First-principles data

When interstitial H in amorphous In2O3 (in cells of 150 atoms) is calculated with HSE06 (remark: a learned potential made the glass; the activation energy is too high, to judge by measurements on In-Ga-Zn oxides), the σ(E<sub>m</sub>) for long-range migration from the deepest site, over samples, q = +1 is 0.10 eV.

When H_i in a-In-Ti-O (In:Ti = 5:1) is calculated with HSE06 (remark: a learned potential made the glass; the activation energy is too high, to judge by measurements on In-Ga-Zn oxides), the σ(E<sub>m</sub>) for long-range migration from the deepest site, over samples, q = +1 is 0.16 eV.

When H interstitial in amorphous In-Ga-Zn-O (In:Ga:Zn = 5:1:3) is calculated with HSE06 (remark: a learned potential made the glass; the activation energy is too high, to judge by measurements), the σ(E<sub>m</sub>) for long-range migration from the deepest site, over samples, q = +1 is 0.18 eV.